Simulation summary

rev-vdW-DF2 run on cyclo[C(CHCH)CCHCHCHCH]* + O* → cyclo[C(CCH)CCHCHCHCH]* + OH* on Ru(10-15) (remark: not checked against measurements) finished: reaction energy E_rxn, non-interacting separate adsorbates = 0.00 eV
optB88-vdW//rev-vdW-DF2 run on the reaction C2H6* → C2H5* + H* on Ni(111) (remark: not checked against measurements) finished: reaction energy E_rxn, non-interacting separate adsorbates = 0.21 eV
r2SCAN+rVV10//rev-vdW-DF2 run on the reaction SiH2F2* → SiHF2* + H* on Si-terminated tetragonal WSi2(112) (remark: not checked against measurements) finished: reaction energy E_rxn, non-interacting separate adsorbates = -1.28 eV
RPBE//rev-vdW-DF2 run on reaction Mo(N(CH3)2)* + H* → Mo* + HN(CH3)2* on Mo/N-terminated β-Mo2N(001) (remark: this method puts whole depositions too far uphill) finished: reaction energy E_rxn, non-interacting separate adsorbates = 0.46 eV
optB88-vdW//rev-vdW-DF2 run on CH2CHCH2(ads) → CH2CHCH(ads) + H(ads) on NiAl(110) with mixed Al/Ni termination (remark: not checked against measurements) finished: reaction energy E_rxn, non-interacting separate adsorbates = 0.27 eV
r2SCAN+rVV10//rev-vdW-DF2 run on the reaction COH* → CO* + H* on Si-terminated C54-TiSi2(111) (remark: not checked against measurements) finished: reaction energy E_rxn, non-interacting separate adsorbates = -1.13 eV
rev-vdW-DF2 run on dissociation of adsorbed CH3CH2CH2CH into adsorbed CH3CH2CH2C and H on Ir(111) (remark: not checked against measurements) finished: reaction energy E_rxn, non-interacting separate adsorbates = -0.87 eV
r2SCAN+rVV10 run on bare molybdenum(110), reaction HfCl4 → HfCl3* + Cl* at a full inhibitor layer of butylphosphonic acid (bound by BuPO3H2 → PC4H10O3* + ½ H2; 5.9 per nm²), 1.54 nm² cell (remark: not checked against measurements; a product has no bond to the surface, and might desorb; includes a rearrangement of the surface; the inhibitors move aside, over an unknown barrier) finished: reaction energy from the separated reactants to the adsorbed products = -0.17 eV
r2SCAN+rVV10//rev-vdW-DF2 run on surface reaction Al(N(CH3)2)3F(ads) → Al(N(CH3)2)3(ads) + F(ads) on aluminum-terminated γ-TiAl(110) (remark: this method puts whole depositions too far uphill; the slab's lower magnetic state isn't used) finished: reaction energy E_rxn, non-interacting separate adsorbates = 0.25 eV
r2SCAN+rVV10//rev-vdW-DF2 run on reaction TiI2* + H* → TiI* + HI* on Al-terminated Al3Ti(110) (remark: this method puts whole depositions too far uphill) finished: reaction energy E_rxn, non-interacting separate adsorbates = 2.06 eV
HSE06-D3(BJ)//r2SCAN+rVV10 run on a-HfO2 (6.7 OH/nm²), reaction Ru(tmm)(CO)3 → Ru(tmm)(CO)2* + CO (Ru(tmm)(CO)3 = tricarbonyl(trimethylenemethane)ruthenium) at a full inhibitor layer of butylphosphonic acid (bound by BuPO3H2 + OH* → PC4H10O3* + H2O; 3.3 per nm²), 1.19 nm² cell (remark: not checked against measurements; one patch of a glass that a learned potential made) finished: reaction energy from the separated reactants to the adsorbed products = 2.71 eV
rev-vdW-DF2//r2SCAN+rVV10 run on amorphous Si2N2O slab bearing NH2 (1.7 nm⁻²), OH (3.4 nm⁻²) and NH (3.4 nm⁻²), reaction N-H* + Ru(EtCp)2 → N-Ru(EtCp)* + EtCpH (Ru(EtCp)2 = bis(ethylcyclopentadienyl)ruthenium), 1.18 nm² cell (remark: not checked against measurements; its edge-sharing tetrahedra may be unusually reactive; one patch of a glass that a learned potential made; the slab has a lower form) finished: reaction energy from the separated reactants to the adsorbed products = 0.66 eV, ΔE_rxn (separated reactants → separated products) = 2.48 eV, E(separated products) − E(separated reactants), with the surface annealed = 2.07 eV, byproduct desorption energy, E_des = 1.81 eV
rev-vdW-DF2//r2SCAN+rVV10 run on otherwise H-covered Si(110), reaction GeH3* → GeH* + H2(g) (elimination from an adsorbed fragment; the group's H leaves with one of its own H atoms) at two bonded surface atoms (Si-GeH3 and Si-H), 1.25 nm² cell (remark: not checked against measurements; the surface rearranged as it relaxed) finished: overall reaction energy, products separated = 1.08 eV, ΔE_rxn (adsorbed products, before desorption) = 1.01 eV, E_des (product) = 0.08 eV
rev-vdW-DF2 on r2SCAN+rVV10 geometries run on borophosphosilicate glass with three B and two P to 14 Si (modelled as Si28B6P4O75), reaction Si-O + NH3 → Si-NH2 + H-O of one molecule with one Si-O bond, at one 1.61 Å bond picked as typical, with the attacked Si bonded to 4 O, and the leaving O to 2 Si at an angle of 150° to the bond (remark: the same calculation in r2SCAN+rVV10 missed its lab check on reaction energies; the glass is a bond-switching model) finished: E(product) − E(empty glass) − E(free molecule) = 0.93 eV
r2SCAN+rVV10//rev-vdW-DF2 run on dissociation of adsorbed CH3CH2C(O)CCHCHCH into adsorbed CH3CH2C(O)CCHCHC and H on Co(0001) (remark: not checked against measurements; its magnetic state may differ from rev-vdW-DF2's) finished: reaction energy E_rxn, non-interacting separate adsorbates = -0.05 eV
r2SCAN+rVV10//rev-vdW-DF2 run on reaction Me-amd* → CH3NC(CH3)NCH2* + H* on Al-terminated RuAl(100), Me-amd: N,N'-dimethylacetamidinate (remark: not checked against measurements) finished: reaction energy E_rxn, non-interacting separate adsorbates = 0.69 eV